Computed values

compound	space group	system	method	remark	result	experimental value
MoTi2GeSi5	C2, no. 5	-	OFR2	-	computed VBM–CBM gap 0.00 eV	-
InGa2AlO6	R-3	-	HSE	-	softest optical mode frequency at q = 0 (negative if unstable) 116.9 cm⁻¹	-
Cu2TiBr6	R-3	-	rVV10	-	softest optical mode frequency at q = 0 (negative if unstable) 43.34 cm⁻¹	-
Cs2BaZn2Se3S	Cm	-	PBEsol+D3(BJ)	doubtful: it includes the strain energy of another functional's geometry	heat of formation -1.19 eV/atom	-
LiNaKAs	R3m, no. 160	fixed KNaLiP cell	GGA-PBEsol	-	computed VBM–CBM gap 0.00 eV	-
AlGa2ZnBa	I-4m2, no. 119	-	GGA-PBEsol	without LO-TO splitting	highest-frequency Γ mode without LO–TO splitting 253 cm⁻¹	-
AlGaZn2Ce	Imm2, no. 44	-	r²SCAN	-	bulk elastic modulus 80 GPa	-
C40 VSi2	P6422, no. 181	-	HSE	-	softest optical mode frequency at q = 0 (negative if unstable) 167.0 cm⁻¹	-
ordered In0.75Ga0.25N	Cm, no. 8	-	PET-OMAD-S (machine-learned potential)	-	Hill shear modulus 58.07 GPa; Young's modulus (Voigt–Reuss–Hill average) 152.8 GPa; maximum phonon frequency at Γ (simulation cell) 595.7 cm⁻¹; energy relative to the composition-weighted average of InN and GaN in their P63mc forms 39.92 meV atom⁻¹; ν_VRH 0.316; calculated Vickers hardness (empirical relation) 8.769 GPa	-
cubic perovskite MoBaO3	Pm-3m, no. 221	-	r²SCAN	-	a 4.038 Å; mass per unit volume 7.092 g/cm3; average nearest-neighbor distance 2.186 Å; average bond length from Ba to its 12 closest atoms 2.856 Å	a = 4.04 Å (perovskite type), density 7.079 g/cm³ (perovskite type, X-ray cell volume)
ordered Hf0.5Zr0.5B	Amm2, no. 38	-	r²SCAN	-	heat of formation -0.75 eV/atom	-
Sn2Ge4SiC	Fmm2	+1.6% uniaxial strain along [001]	GFN1-xTB (tight binding)	-	softest optical mode frequency at q = 0 (negative if unstable) 41.17 cm⁻¹	-
AuBS2	I-42d, no. 122	-	r²SCAN	-	heat of formation -0.15 eV/atom	-
Rb2PoCl6	Fm-3m, no. 225	-	PET-MAD-S 1.6 (machine-learned potential)	-	softest optical mode frequency at q = 0 (negative if unstable) -28.65 cm⁻¹	-
Ta4WV	P4/mmm	-	GGA-PBEsol	-	elastic tensor component C33 318.6 GPa; elastic tensor component C44 61.17 GPa; ν_VRH 0.365; longitudinal sound velocity v_l (polycrystalline) 4.370 km s⁻¹; transverse sound velocity v_t of the polycrystalline aggregate 2.013 km s⁻¹; Debye temperature from elastic wave velocities 264.9 K	-
Al2Ga2InAs5	Imm2, no. 44	-	DFT-LDA	-	electron effective mass 0.06 m0	-
Mg2SiTe3Se	Cm, no. 8	-	r²SCAN	-	mean nearest-neighbor distance d_NN(Se) 2.295 Å; mean nearest-neighbor distance d_NN(Te) 2.515 Å	-
TiO2-II	-	(001)-plane biaxial strain: -1%	DFT-LDA	-	strain-induced change in total energy 2.436 meV atom⁻¹; mean in-plane stress σ_∥ (positive = tensile) -4.001 GPa	-
WCu2Ni	P4/mmm	-	PET-OMat-S (machine-learned potential)	-	elastic tensor component C11 233.6 GPa; elastic tensor component C12 253.9 GPa; elastic tensor component C13 154.0 GPa; elastic tensor component C33 237.9 GPa; elastic tensor component C44 62.41 GPa	-
GaInCu2Te4	I-42m, no. 121	(001)-plane biaxial strain: +0.5%	r²SCAN	-	strain-induced change in total energy 0.298 meV atom⁻¹; mean in-plane stress σ_∥ (positive = tensile) 0.330 GPa	-
CuAu-ordered GaAlN2	P-4m2	at 6 GPa	DD-r2SCANH	-	computed direct gap E_g,dir 5.043 eV	-
Mo2Nb	Cmme, no. 67	-	r2SCAN+SOC	-	computed VBM–CBM gap 0.00 eV	-
LaCu3Si	P4mm	-	r²SCAN	-	ρλ along the c-axis 10.41 10⁻¹⁶ Ω m²	-
Ca4AsSe2Cl	I4/mmm	-	mTASK	doubtful	electron effective mass 0.44 m0	-